Computed values

Si2ON2 (disilicon dinitride oxide) in No. 36, Pd_{i} by DFT-r2SCAN (remark: this charge state isn't settled) → shortest Pd–N separation, defect charge +2 2.12 Å
h-boron nitride in No. 194, Pd_{B} by r²SCAN+rVV10 → shortest Pd–N separation, defect charge -2 2.09 Å, off-center displacement of Pd (charge state -2) 1.09 Å, shortest Pd–N separation, defect charge -3 2.12 Å, off-center displacement of Pd (charge state -3) 1.42 Å
β-silicon nitride in No. 176, Pd_{Si} by DD-RSH-CAM → shortest Pd–N separation, defect charge -4 2.04 Å, off-center displacement of Pd (charge state -4) 0.74 Å
wurtzite aluminum nitride, Pd_{i} by DFT-HSE06 → shortest Pd–N separation, defect charge +3 2.13 Å, shortest Pd–N separation, defect charge +2 2.08 Å, shortest Pd–N separation, defect charge +1 2.09 Å, shortest Pd–N separation, defect charge 0 2.04 Å, shortest Pd–N separation, defect charge -2 2.01 Å
wurtzite GaN in P63mc, Pd on Ga's site by DD-RSH-CAM → shortest Pd–N separation, defect charge -1 2.12 Å, off-center displacement of Pd (charge state -1) 0.14 Å, shortest Pd–N separation, defect charge -2 2.15 Å, off-center displacement of Pd (charge state -2) 0.33 Å